CrTa2Te6 (No. 2) by HSE → theoretical band gap 0.00 eV
Na2LiHoCl6 (No. 146) by HSE (remark: 4f levels left out) → theoretical band gap 6.81 eV
Zr2Fe2Si2C (No. 12) by HSE → theoretical band gap 0.00 eV
WNi14Zn (P4/mmm) by r²SCAN → theoretical band gap 0.00 eV
C4H8Br2N4Zn (No. 14) by r²SCAN+rVV10 → theoretical band gap 4.77 eV
RbTl(BH4)2 (No. 166) by HSE → theoretical band gap 5.57 eV
Cs3BaGe2Cl9 (No. 164) by HSE → theoretical band gap 3.32 eV
Nd2H2I3Br (P3m1) by r²SCAN+rVV10 (remark: 4f levels left out) → theoretical band gap 3.37 eV
Co2HfTe3 (P21/m) by HSE → theoretical band gap 0.00 eV
Na2ZnU2(C2O4)6·4H2O (No. 2) by HSE → theoretical band gap 3.33 eV
K2CaCl6 (No. 12) by HSE → theoretical band gap 4.04 eV
C11H9FN2O5 (No. 2) by HSE → theoretical band gap 4.11 eV
Bi2(SeO4)(TeO3)2 (C2/c) by HSE → theoretical band gap 4.85 eV
CsInO2 (No. 122) by r²SCAN → theoretical band gap 2.48 eV
NaAgCl3 (No. 167) by HSE → theoretical band gap 0.00 eV
C12H20N10O6Zn (P-1) by HSE → theoretical band gap 4.62 eV
Pd6Sb2As (No. 189) by r²SCAN → theoretical band gap 0.00 eV
Ti4TaPt5 (No. 123) by r²SCAN → theoretical band gap 0.00 eV
Pb3Gd8O8 (C2/m) by HSE → theoretical band gap 0.00 eV
C6H10N20O6 (No. 2) by HSE → theoretical band gap 2.71 eV
CuAg14Au (No. 38) by r²SCAN → theoretical band gap 0.00 eV
K3PdH5 (No. 127) by HSE → theoretical band gap 4.14 eV
Na6AgBr8 (No. 225) by r²SCAN+rVV10 → theoretical band gap 0.00 eV
Co3Ta4Se12 (No. 2) by HSE → theoretical band gap 0.37 eV
NaTaSeS (No. 186) by HSE → theoretical band gap 0.96 eV
Rb2NbSe2S (No. 12) by r²SCAN+rVV10 → theoretical band gap 1.10 eV
CsAuSiH6 (P1) by r²SCAN → theoretical band gap 4.28 eV
C10H13NO (No. 4) by HSE → theoretical band gap 4.92 eV
PTO (No. 9) by HSE → theoretical band gap 3.61 eV
Na2Cr3NbSe8 (No. 10) by HSE → theoretical band gap 0.62 eV
Na14Mg2O9 (No. 147) by r²SCAN → theoretical band gap 2.55 eV
C36H36Fe2O2S2Sn (No. 1) by HSE → theoretical band gap 4.37 eV